{"formula": "gas-phase reaction WFCl5 → WFCl4 + Cl", "xc": "r²SCAN-D4//PBE0-D3(BJ)", "bond dissociation enthalpy at 298 K [kJ/mol]": 251.3}
{"formula": "the gas-phase reaction ReCp(CO)2(PF3) → ReCp(CO)2 + PF3", "xc": "CCSD(T)//PBE0-D3(BJ)", "remark": "not checked against measurements", "bond dissociation enthalpy at 298 K [kJ/mol]": 282.5}
{"formula": "gas-phase reaction AlH2Br → AlHBr + H", "xc": "r²SCAN-D4//PBE0-D3(BJ)", "remark": "not checked against measurements", "bond dissociation enthalpy at 298 K [kJ/mol]": 330.9}
{"formula": "gas-phase reaction GaEtCl2 → GaEtCl + Cl", "xc": "ωB97M(2)//PBE0-D3(BJ)", "remark": "not checked against measurements", "bond dissociation enthalpy at 298 K [kJ/mol]": 427.0}
{"formula": "gas-phase reaction SiCl3(dmae) → SiCl3 + dmae", "case": "dmae: 2-dimethylaminoethoxo", "xc": "CCSD(T)//PBE0-D3(BJ)", "remark": "not checked against measurements", "bond dissociation enthalpy at 298 K [kJ/mol]": 505.0}
{"formula": "gas-phase reaction BF3 → BF2 + F", "xc": "PBE0-D3(BJ)", "remark": "not checked against measurements", "bond dissociation enthalpy at 298 K [kJ/mol]": 691.0, "reaction entropy at 298 K and 1 bar [J/(mol K)]": 151}
{"formula": "gas-phase reaction SnEt → Sn + Et", "xc": "ωB97M(2)//PBE0-D3(BJ)", "remark": "spin-orbit coupling is treated only roughly", "bond dissociation enthalpy at 298 K [kJ/mol]": 177.7}
{"formula": "the gas-phase reaction Al(CH2Ph)Cl2 → AlCl2 + CH2Ph", "xc": "ωB97M-V//PBE0-D3(BJ)", "remark": "not checked against measurements", "bond dissociation enthalpy at 298 K [kJ/mol]": 300.6, "Gibbs energy of reaction at 298 K and 1 bar [kJ/mol]": 249, "Gibbs energy of reaction at 500 K and 1 bar [kJ/mol]": 210, "Gibbs energy of reaction at 700 K and 1 bar [kJ/mol]": 172}
{"formula": "gas-phase reaction Ti(OH)(OMe)3 → Ti(OH)(OMe)2 + OMe", "xc": "r²SCAN-D4//PBE0-D3(BJ)", "remark": "not checked against measurements", "bond dissociation enthalpy at 298 K [kJ/mol]": 394.2}
{"formula": "gas-phase reaction MgCl(NHtBu) → MgCl + NHtBu", "xc": "ωB97M-V//PBE0-D3(BJ)", "remark": "not checked against measurements", "bond dissociation enthalpy at 298 K [kJ/mol]": 327.2, "Gibbs energy of reaction at 298 K and 1 bar [kJ/mol]": 279, "Gibbs energy of reaction at 500 K and 1 bar [kJ/mol]": 244, "Gibbs energy of reaction at 700 K and 1 bar [kJ/mol]": 210}
{"formula": "gas-phase reaction TaF4(NEt2) → TaF4 + NEt2", "xc": "ωB97M(2)//PBE0-D3(BJ)", "remark": "not checked against measurements", "bond dissociation enthalpy at 298 K [kJ/mol]": 368.5}
{"formula": "gas-phase reaction TiCl3(iPr-amd) → TiCl3 + iPr-amd", "case": "iPr-amd: N,N'-diisopropylacetamidinato", "xc": "PBE0-D3(BJ)", "remark": "not checked against measurements", "bond dissociation enthalpy at 298 K [kJ/mol]": 336.6, "reaction entropy at 298 K and 1 bar [J/(mol K)]": 204}
{"formula": "the gas-phase reaction InMe2(NHtBu) → InMe2 + NHtBu", "xc": "CCSD(T)//PBE0-D3(BJ)", "remark": "not checked against measurements", "bond dissociation enthalpy at 298 K [kJ/mol]": 301.6}
{"formula": "the gas-phase reaction SbPhCl2 → SbCl2 + Ph", "xc": "PBE0-D3(BJ)", "remark": "not checked against measurements", "bond dissociation enthalpy at 298 K [kJ/mol]": 277.2, "reaction entropy at 298 K and 1 bar [J/(mol K)]": 178}
{"formula": "gas-phase reaction MoO2(OH)2 → MoO2(OH) + OH", "xc": "ωB97M-V//PBE0-D3(BJ)", "remark": "not checked against measurements", "bond dissociation enthalpy at 298 K [kJ/mol]": 443.7, "Gibbs energy of reaction at 298 K and 1 bar [kJ/mol]": 394, "Gibbs energy of reaction at 500 K and 1 bar [kJ/mol]": 360, "Gibbs energy of reaction at 700 K and 1 bar [kJ/mol]": 327}
{"formula": "gas-phase reaction BH2(OH) → BH2 + OH", "xc": "PBE0-D3(BJ)", "remark": "not checked against measurements", "bond dissociation enthalpy at 298 K [kJ/mol]": 621.0, "reaction entropy at 298 K and 1 bar [J/(mol K)]": 147}
{"formula": "the gas-phase reaction HfBr(OMe)3 → HfBr(OMe)2 + OMe", "xc": "r²SCAN-D4//PBE0-D3(BJ)", "remark": "not checked against measurements", "bond dissociation enthalpy at 298 K [kJ/mol]": 470.4}
{"formula": "gas-phase reaction Fe(iPr-amd)2 → Fe(iPr-amd) + iPr-amd", "case": "iPr-amd: N,N'-diisopropylacetamidinato", "xc": "ωB97M(2)//PBE0-D3(BJ)", "remark": "not checked against measurements; a ground state's spin is unsure", "bond dissociation enthalpy at 298 K [kJ/mol]": 423.5}
{"formula": "gas-phase reaction Te(OiPr)2 → Te(OiPr) + OiPr", "xc": "r²SCAN-D4//PBE0-D3(BJ)", "remark": "not checked against measurements", "bond dissociation enthalpy at 298 K [kJ/mol]": 226.0}
{"formula": "the gas-phase reaction ZrBr(NMe2)3 → ZrBr(NMe2)2 + NMe2", "xc": "CCSD(T)//PBE0-D3(BJ)", "remark": "not checked against measurements", "bond dissociation enthalpy at 298 K [kJ/mol]": 385.3}
{"formula": "gas-phase reaction AlF3(OMe2) → AlF3 + Me2O", "xc": "CCSD(T)//PBE0-D3(BJ)", "bond dissociation enthalpy at 298 K [kJ/mol]": 148.8}
{"formula": "the gas-phase reaction GaH2(CF3) → GaH2 + CF3", "xc": "ωB97M-V//PBE0-D3(BJ)", "remark": "not checked against measurements", "bond dissociation enthalpy at 298 K [kJ/mol]": 312.6, "Gibbs energy of reaction at 298 K and 1 bar [kJ/mol]": 268, "Gibbs energy of reaction at 500 K and 1 bar [kJ/mol]": 237, "Gibbs energy of reaction at 700 K and 1 bar [kJ/mol]": 208}
{"formula": "gas-phase reaction ReO3H → ReO3 + H", "xc": "r²SCAN-D4//PBE0-D3(BJ)", "remark": "not checked against measurements", "bond dissociation enthalpy at 298 K [kJ/mol]": 336.8}
{"formula": "gas-phase reaction CoBr → Co + Br", "xc": "ωB97M(2)//PBE0-D3(BJ)", "bond dissociation enthalpy at 298 K [kJ/mol]": 313.5}
{"formula": "gas-phase reaction AlF2Cl → AlFCl + F", "xc": "PBE0-D3(BJ)", "remark": "not checked against measurements", "bond dissociation enthalpy at 298 K [kJ/mol]": 615.3, "reaction entropy at 298 K and 1 bar [J/(mol K)]": 143}
{"formula": "gas-phase reaction ZnEt2(AsH3) → ZnEt2 + AsH3", "xc": "CCSD(T)//PBE0-D3(BJ)", "remark": "not checked against measurements; a ligand is only loosely held", "bond dissociation enthalpy at 298 K [kJ/mol]": 10.8}
{"formula": "gas-phase reaction TiCl3(NH2) → TiCl2(NH2) + Cl", "xc": "ωB97M-V//PBE0-D3(BJ)", "bond dissociation enthalpy at 298 K [kJ/mol]": 368.8, "Gibbs energy of reaction at 298 K and 1 bar [kJ/mol]": 331, "Gibbs energy of reaction at 500 K and 1 bar [kJ/mol]": 304, "Gibbs energy of reaction at 700 K and 1 bar [kJ/mol]": 278}
{"formula": "gas-phase reaction Ti(NMe2)4(NH2Me) → Ti(NMe2)4 + MeNH2", "xc": "ωB97M-V//PBE0-D3(BJ)", "remark": "not checked against measurements", "bond dissociation enthalpy at 298 K [kJ/mol]": 23.4, "Gibbs energy of reaction at 298 K and 1 bar [kJ/mol]": -28, "Gibbs energy of reaction at 500 K and 1 bar [kJ/mol]": -62, "Gibbs energy of reaction at 700 K and 1 bar [kJ/mol]": -95}
{"formula": "gas-phase reaction RuCp(SiH3)(CO)2 → RuCp(SiH3)(CO) + CO", "xc": "ωB97M(2)//PBE0-D3(BJ)", "remark": "this method missed its lab check", "bond dissociation enthalpy at 298 K [kJ/mol]": 182.2}
{"formula": "the gas-phase reaction Ta(CF3)Cl4 → TaCl4 + CF3", "xc": "r²SCAN-D4//PBE0-D3(BJ)", "bond dissociation enthalpy at 298 K [kJ/mol]": 196.7}
{"formula": "gas-phase reaction TaHF4 → TaF4 + H", "xc": "ωB97M(2)//PBE0-D3(BJ)", "remark": "not checked against measurements", "bond dissociation enthalpy at 298 K [kJ/mol]": 288.3}
{"formula": "gas-phase reaction BMe2Ph → BMe2 + Ph", "xc": "CCSD(T)//PBE0-D3(BJ)", "remark": "not checked against measurements", "bond dissociation enthalpy at 298 K [kJ/mol]": 486.0}